Computed values

1. BaTiO<sub>3</sub> [P-3m1]: r2SCAN with spin–orbit coupling valence-band spin splitting Δ<sub>v</sub> 0.00 meV, k-linear spin-splitting coefficient of the valence band 0.00 eV Å, conduction-band spin splitting 0.00 meV, conduction-band spin-splitting constant α 0.00 eV Å
2. CaLa2As2 [P4/mbm]: r2SCAN+rVV10 modulus of the lanthanum nuclear quadrupole coupling e²Qq/h 54.9 MHz, highest-frequency La NQR line 11.7 MHz, electric field gradient (EFG) V<sub>zz</sub> at arsenic nuclei -1.87 ×10²¹ V/m², η<sub>Q</sub>(As) 0.19, modulus of the arsenic nuclear quadrupole coupling e²Qq/h 14.0 MHz, highest-frequency As NQR line 7.06 MHz
3. CaRhGa6 [P4/mmm]: r²SCAN shear modulus of elasticity 30.9 GPa, Young's modulus (Y) 82.1 GPa, Poisson's ratio 0.33, density 6.31 g/cc, modulus of hydrostatic compression 80.3 GPa, universal elastic anisotropy index 0.23
4. SrSi(AsO<sub>4</sub>)<sub>2</sub> [C2/m]: r²SCAN electron effective mass along [010] 0.41 mₑ, electron m* at 12° relative to [101] 0.51 mₑ, electron m* at 17° relative to [10−1] 0.55 mₑ